With one-shot HSE06 on r²SCAN+rVV10 orbitals and geometries, we obtain for a slab model of the orthorhombic Pca21 Hf0.5Zr0.5O2 (101) surface (free-standing, 8 cation layers) (Ps along c, interleaved Hf and Zr atomic layers, H⁺(ads) on the negative surface and NH2⁻(ads) on the positive, 1 each per 37 Å² cell) (remark: not checked against measurements; the bare film is only metastable) an energy of reaction of the pristine film with NH3, per charge pair formed on its faces (negative if exothermic) of -2.158 eV.